Computed values

Task: estimate the PBEsol result for substitutional lithium on the niobium site in cubic NbBaO<sub>3</sub> (1 out of 8).
Answer: substitutional energy 0.1 eV

Task: estimate the HSE06 result for a RhBaB(101) slab in P4/nmm, No. 129 (10.8 Å thick).
Answer: work function Φ 3.1 eV

Q: What does HSE06 give for a HfMnF<sub>6</sub>(10-10) slab in R-3, No. 148 (6.7 Å thick)?
A: The net magnetization is 0.6 Bohr magnetons per atom.

Task: estimate the LDA result for Ta2Ir2AlSb in I-42d.
Answer: calculated E<sub>g</sub> 0.5 eV

Q: What does rMS-RPBEl give for the (010) surface of Ag2HgGeS3Se in Cm (7.9 Å film)?
A: The VBM depth below vacuum is 6.1 eV.

Q: What does SevenNet-0 (machine-learned potential) give for Pd<sub>8</sub>V<sub>3</sub>Ti in C2/m, No. 12?
A: The K<sub>0</sub> is 168 GPa.

Q: What does PBEsol give for a neutral interstitial nitrogen atom in RuTa<sub>3</sub> in Pm-3n, No. 223 (32-atom simulation cell)?
A: The mean density of states in a window of roughly ±0.4 eV centred on E<sub>F</sub> is 0.612 states/eV per atom.

Q: What does PBEsol give for substitutional bromine on the chlorine site in Ag<sub>2</sub>ClF<sub>2</sub> in Fddd, No. 70 (1 out of 6)?
A: The substitutional energy is 0.1 eV.

Q: What does optB86b-vdW give for a neutral arsenic interstitial in Al<sub>2</sub>Ga<sub>3</sub>N<sub>2</sub>As<sub>3</sub> in Cm, No. 8 (40-atom supercell, elemental reference states) (remark: doubtful: it includes the strain energy of another functional's geometry)?
A: The defect formation energy is 2.6 eV.

Task: estimate the MS1 result for the (100) surface of HfZrCN in I-4m2 (11.5 Å film) (remark: doubtful).
Answer: mean density of states in a window of roughly ±0.2 eV centred on E<sub>F</sub> 0.186 states/eV per atom

Task: estimate the r2SCAN result for a Nb<sub>2</sub>CN(11-20) slab in P-6m2, No. 187 (7.5 Å thick).
Answer: surface energy γ 3.1 J/m²

Q: What does HSE06 give for a PtRu<sub>6</sub>Ta<sub>5</sub>(010) slab in Immm, No. 71 (10.2 Å thick)?
A: The calculated E<sub>g</sub> is 0.0 eV.

Q: What does HSE06 give for a (001) slab of MnSnAgTe<sub>3</sub> (around 9 Å in thickness, indices relative to the ordered structure's axes, outermost Te exchanged for Se)?
A: The calculated E<sub>g</sub> is 0.0 eV.

Task: estimate the PET-OMAD-S (machine-learned potential) result for ordered PbSnSe<sub>0.5</sub>Te<sub>0.75</sub>S<sub>0.75</sub> in C2/m, No. 12.
Answer: volume per atom 28 A^3/atom

Q: What does PBEsol give for Ca4Y7PbO16 in Cm (close pair)?
A: The defect pairing energy (negative when pairing is favourable) is -0.668 eV.

Q: What does r2SCAN give for substitutional germanium on the copper site in delafossite CuScO<sub>2</sub> in R-3m, No. 166 (1 out of 7)?
A: The a-axis length is 3.195 Å, the c is 17.32 Å, the average distance from the dopant site to its 2 nearest neighbors is 2.070 Å and the atomic volume change ΔΩ/Ω<sub>0</sub> is 0.354 %.

Task: estimate the vdW-DF2 result for Pt<sub>2</sub>Pd<sub>4</sub>Ge<sub>3</sub> in Amm2, No. 38.
Answer: formation energy -0.3 eV/atom

Task: estimate the PBEsol result for substitutional copper on the magnesium site in Zr<sub>2</sub>MgN<sub>3</sub> in Pnma, No. 62 (1 out of 8).
Answer: mean density of states in a window of roughly ±0.4 eV centred on E<sub>F</sub> 0.162 states/eV per atom

Q: What does r2SCAN give for Cu2ZnSnO4 in C2/m?
A: The a-axis length is 11.71 Å, the b lattice parameter is 3.158 Å and the c is 5.458 Å.

Q: What does r²SCAN+SOC give for substitutional bismuth on the tin site in Zr<sub>5</sub>BSn<sub>3</sub> in P6<sub>3</sub>/mcm, No. 193 (1 out of 12) (remark: doubtful: it includes the strain energy of another functional's geometry)?
A: The substitutional energy is 0.4 eV.

Task: estimate the PBEsol+D3(BJ) result for Bi_Te in tetragonal NaGaTe2 in I-42d (1 in every 16 substituted).
Answer: calculated largest energy gap near the Fermi level 0.822 eV and calculated E<sub>gap</sub> (HOMO-LUMO) 0.226 eV

Q: What does r2SCAN give for Cs2Rb2TeSe in Imma?
A: The formation energy is -1.2 eV/atom.

Q: What does r2SCAN give for a neutral Pt vacancy (9-fold site) in LaPt3Sb in I4mm (25-atom cell)?
A: The mean density of states in a window of roughly ±0.4 eV centred on E<sub>F</sub> is 0.542 states/eV per atom.

Task: estimate the r2SCAN result for a TaTiScO<sub>6</sub>(100) slab in P4<sub>2</sub>nm, No. 102 (7.1 Å thick).
Answer: avg. NN distance r<sub>NN</sub> 1.904 Å, slab thickness between the outermost nuclei 6.813 Å and closest atom–atom distance 1.767 Å

Q: What does SevenNet-l3i5 (machine-learned potential) give for P substituting for S (site 1 of 4) in Bi3InS6 in Cmc21 (1 in 24)?
A: The substitutional energy is 1.1 eV.

Q: What does HSE06 give for a FeY<sub>2</sub>C<sub>2</sub>(001) slab in C2/m, No. 12 (22.5 Å thick) (remark: doubtful: it includes the strain energy of another functional's geometry)?
A: The surface energy γ is 1.9 J/m².

Task: estimate the HSE06 result for WNb in Amm2, No. 38 (remark: doubtful: it includes the strain energy of another functional's geometry).
Answer: formation energy 0.0 eV/atom

Q: What does r²SCAN+SOC give for the (11-20) surface of ZrNbRuC in P-6m2 (4.7 Å film)?
A: The work function Φ is 3.6 eV.

Task: estimate the MS-PBEl result for a neutral Cr vacancy in HfCrAl6 in P4/mmm (32-atom cell).
Answer: mean density of states in a window of roughly ±0.4 eV centred on E<sub>F</sub> 0.321 states/eV per atom, electron spin polarization in an energy window around E<sub>F</sub> -17.61 %, net spin magnetisation per cell 5.394 μB and maximum atom-resolved spin moment 2.563 μB

Task: estimate the HSE12s result for an Al<sub>3</sub>Zr<sub>2</sub>(110) slab in P4/m, No. 83 (4.7 Å thick).
Answer: work function Φ 3.6 eV

Task: estimate the GFN1-xTB (tight binding) result for Si<sub>2</sub>C<sub>3</sub> in Cm, No. 8.
Answer: calculated largest energy gap near the Fermi level 1.317 eV and calculated E<sub>gap</sub> (HOMO-LUMO) 1.317 eV

Task: estimate the r²SCAN+SOC result for a Ga<sub>3</sub>V<sub>5</sub>(100) slab in I-4m2, No. 119 (7.3 Å thick).
Answer: mean density of states in a window of roughly ±0.2 eV centred on E<sub>F</sub> 0.806 states/eV per atom